{"formula": "amorphous Al2O3 with fluorine, reconstructed", "case": "one impact of a neutral 25 eV H atom, incidence: normal, impact parameters: 1.32 Å (F, 0.7 Å above origin) and 1.45 Å (Al, 0.5 Å below origin), slab temperature: 0 K, depth origin: topmost host atom, positive downward", "xc": "r2SCAN molecular dynamics", "remark": "one trajectory, not a mean; a learned potential made the glass", "depth of the impinging particle after 5.7 fs of simulation time [Å]": 0.52, "depth of the impinging particle after 6.5 fs of simulation time [Å]": 1.00, "depth of the impinging particle after 10.3 fs of simulation time [Å]": 1.31, "depth of the impinging particle after 13.4 fs of simulation time [Å]": 0.46, "depth of the impinging particle after 16.4 fs of simulation time [Å]": -0.53, "depth of the impinging particle after 20.3 fs of simulation time [Å]": -1.96}
{"formula": "encounter complex of MoI4 and SiF2 preceding the gas-phase insertion that yields Mo(SiF2I)I3", "case": "triplet spin state", "xc": "ωB97M-V//ωB97X-D3(BJ)", "remark": "not checked against measurements", "ΔH(298 K) relative to separated reactants [kJ mol⁻¹]": -15.8}
{"formula": "Ge on Hf's site in amorphous Hf41Si11N48", "case": "mean over sites", "xc": "r²SCAN", "remark": "not checked against measurements; a learned potential made the glass; some hops end in hardly any well; sites were chosen for an easy hop of the host's atom", "migration barrier into a neighboring Hf vacancy [eV]": 0.65}
{"formula": "Mo(110) with a (2×1) half-layer of O in threefold hollows", "case": "band of the antisymmetric Mo-N stretch of NH bonded to two Mo and N (mixed with the skeletal bend at NH bonded to two Mo and N; one mode per cell) at the reacting site after the step N2H4 → NHNH2* + H* (N2H4 dissociates at a bond to H), 1.1 nm² surface cell", "xc": "rev-vdW-DF2", "remark": "such values missed their lab check in r2SCAN+rVV10; the product may have lower forms", "ω_harm [cm⁻¹]": 430}
{"formula": "cubic Pt (platinum)", "sg": "Fm-3m, No. 225", "case": "free-standing (111) slab, 0.68 nm thick,, 3-atomic-layer slab, ordered N adsorption on the top side at a coverage of 7.5 × 10¹⁴ atoms/cm²", "xc": "GGA-PBEsol", "remark": "not checked against measurements; the adsorbed layer is unstable against desorbing as molecules", "surface binding energy per adsorbed N atom with respect to ½ N2 (negative if favourable, not ZPE-corrected) [eV]": 0.44}
{"formula": "bare AlN(10-10)", "case": "surface Al atom (bonded to 3 N, and to C of the adsorbate; 0.1 Å above the adsorbate-free surface's top heavy atom) beside the adsorbed product of the step ZnEt2 → ZnEt* + Et*, coverage 1.08 per nm²", "xc": "r2SCAN+rVV10", "remark": "the product may have lower forms", "minimum Al–N bond length [Å]": 1.90, "Al-N bond length (max) [Å]": 1.91, "Al–C(ads) bond length [Å]": 2.01}
{"formula": "monoclinic hafnium oxide", "case": "Ti_Hf–S_O, charge +2, on the O site with 3 Hf at 2.04 to 2.14 Å, atom: Ti with 6 O at 1.94 to 2.19 Å and 1 S at 2.33 Å, part of the defect", "xc": "r2SCAN ΔSCF", "remark": "such values missed their lab check, which had only other elements; less sure, as charge may have moved towards the hole", "Ti 2p BE shift referenced to the titanium-on-hafnium defect with charge 0 [eV]": -0.15, "core-hole screening contribution to the Ti 2p binding-energy shift with respect to substitutional Ti_Hf with charge 0 [eV]": -0.24}
{"formula": "amorphous SiOC (9 at.% C, no H, modeled as Si42C10O64)", "case": "reaction Si-C + HCl → Si-Cl + H-C of one molecule with one Si-C bond, at one bond of length 1.97 Å chosen for a low saddle-point energy, nearest neighbours 2 O and 2 C for the attacked Si and 4 Si for the leaving C (at 84°, 104° and 129° relative to the bond)", "xc": "PBE0-D3(BJ) on r2SCAN+rVV10 geometries", "remark": "the glass is a bond-switching model", "theoretical electronic gap of the cell at k = 0 before the gas molecule enters [eV]": 6.84, "theoretical Eg(Γ) of the cell in the reactant complex [eV]": 6.82, "theoretical HOMO–LUMO gap of the transition-state cell at Γ [eV]": 6.09, "theoretical cell bandgap at the Γ point after the reaction [eV]": 6.71}
{"formula": "dissociation of adsorbed SiCl2OH into adsorbed SiCl2 and OH on the Si-terminated Mo5Si3(110) surface", "xc": "optB88-vdW//rev-vdW-DF2", "remark": "the same calculation in rev-vdW-DF2 missed its lab check", "ETS − EIS, with the adsorbed reactant as initial state [eV]": 0.59}
{"formula": "bare, unpassivated (110) GaAs", "case": "C atom (bonded to 3 H and C; 2.7 Å above the adsorbate-free surface's top heavy atom) of intact adsorbed AlEt3, coverage = 0.74/nm2", "xc": "r2SCAN ΔSCF on r2SCAN+rVV10 geometries", "remark": "its lab check passed, but had no case like this; partly dissociated, with a bond stretched by over 18%", "C 1s core-level binding energy (CLBE, from the surface's pre-adsorption vacuum level, aligned to one measured peak) [eV]": 289.97}
{"formula": "Sc,H-codoped t-Hf0.5Zr0.5O2 (P42/nmc) with 6.25% Sc on the cation sublattice and 3.12% H on the anion sublattice", "case": "relaxed lattice parameters and positions (zero stress), one Hf15Zr15Sc2O62H2 SQS, no configurational averaging", "xc": "DFT-LDA", "remark": "not checked against measurements", "theoretical E_gap (counting any defect levels) [eV]": 3.8}
{"formula": "isolated Ti adatom on a freestanding 2H-phase WS2 monolayer biaxially stretched by 2%", "xc": "r2SCAN+rVV10", "remark": "not checked against measurements", "binding energy of the free neutral atom to the sheet (positive if bound) [eV]": 2.71}
{"formula": "normal Al–O bond near the interface of SiO2 with the polar faces of Al0.25Ga0.75N", "case": "0.1 Å into the amorphous SiO2 from interface 1, the metal face, (0001), of Al0.25Ga0.75N against SiO2, total charge 0, reaction: Al-O + H2O → Al-OH + H-O", "xc": "HSE", "remark": "one path at one site in one model; may include a change elsewhere in the stack; not checked against measurements", "initial-state energy, EIS, with the lone neutral site and H2O in the gas phase as the energy zero [eV]": -2.11, "apparent activation energy relative to the separated neutral site and gas-phase H2O [eV]": 0.24, "energy of the final state with respect to the neutral site plus free H2O [eV]": 0.08}
{"formula": "4H-SiC", "sg": "P63mc", "case": "B on C's site next to Cl on C's site, 4H polytype, charge -1, spin 1/2, on the hexagonal site of C and the quasi-cubic site of C, about C1 symmetry, nucleus: Si with 4 C at 1.88 to 1.90 Å and 1 Si at 2.65 Å, 2.65 Å from the atom with the most spin", "xc": "r2SCAN on HSE06 geometries", "∫(ρ↑ − ρ↓) dV over the atom's Voronoi cell [electrons]": 0.056}
{"formula": "third transition state in the aqueous cleavage of the Hf-O bond of Hf(OH)3-OAl(OH)2(H2O) (a cluster model of doped or mixed HfO2) by HF2⁻", "case": "3 further explicit waters, etchant at 1 mol/L, a path on which the metal first binds the new group; at this point: Hf-O breaks", "xc": "ωB97M-V/SMD//B3LYP-D4", "Wiberg bond index (WBI) for the Hf-O bond to the departing group": 0.12}
{"formula": "amorphous In-Ga oxide (In:Ga = 3:1)", "case": "Ga atom (bonded to 4 O; 3.61 Å from the defect) at an O vacancy (charge 0; the missing O was bonded to 3 In; nearest metals In at 1.6 Å, In at 1.8 Å, In at 2.3 Å, Ga at 3.6 Å and In at 3.8 Å)", "xc": "r²SCAN", "remark": "not checked against measurements; a learned potential made the glass; with the core hole its sign may differ", "initial-state ΔBE(Ga 1s) vs. the Ga mean in the defect-free film [eV]": -0.27, "initial-state Ga 1s core-level binding energy shift relative to the same atom in the defect-free structure [eV]": 0.04}